Computed values

## non-crystalline InGaZnO$_{4}$ formed by cooling at 3 kelvin per picosecond, Zn atom (bonded to 4 O; to 5 O without the defect; 2.52 Å from the defect) at an O vacancy (charge 0; the missing O was bonded to 1 In, 1 Ga and 2 Zn; nearest metals Ga at 1.6 Å, Zn at 1.9 Å, Zn at 2.5 Å, In at 2.5 Å and Ga at 3.5 Å)
r2SCAN meta-GGA results
remark: such values missed their lab check; a learned potential made the glass
zinc-67 quadrupolar coupling C_Q: -30.4 MHz
EFG tensor asymmetry: 0.72

## amorphous phase of In-Ga-Zn-O with 1:3:6 cation stoichiometry, Zn atom (bonded to 4 O; to 3 O without the defect; 3.88 Å from the defect) at an O vacancy holding one H (charge -1; as H on metal; the missing O was bonded to 1 Ga and 2 Zn; nearest metals Ga at 1.5 Å, Zn at 1.7 Å, Zn at 1.8 Å, Zn at 2.7 Å and Ga at 3.3 Å)
r2SCAN meta-GGA results
remark: such values missed their lab check; a learned potential made the glass; metals trap two of the electrons, and in HSE06 such forms are almost never as stable as charge +1
zinc-67 quadrupolar coupling C_Q: 27.5 MHz
EFG tensor asymmetry: 0.86

## indium zinc oxide (amorphous, 1 In per 5 Zn), Zn atom (bonded to 4 O at 1.94 to 2.06 Å) (the higher in coupling of 2 such), sample 2, generated by quenching, no defect introduced
HSE06 on r2SCAN geometries results
remark: such values missed their lab check; a learned potential made the glass
zinc-67 quadrupolar coupling C_Q: 19.8 MHz

## amorphous In-Ga-Zn oxide (In:Ga:Zn = 1:3:2), Zn atom (bonded to 5 O; to 4 O without the defect; 2.65 Å from the defect) at interstitial H (charge -1; as a hydroxyl; nearest metals Ga at 2.4 Å, Ga at 2.5 Å, Zn at 2.6 Å, Zn at 2.7 Å and In at 2.8 Å)
r2SCAN meta-GGA results
remark: such values missed their lab check; a learned potential made the glass; metals trap two of the electrons, and in HSE06 such forms are almost never as stable as charge +1
zinc-67 quadrupolar coupling C_Q: 17.4 MHz
EFG tensor asymmetry: 0.79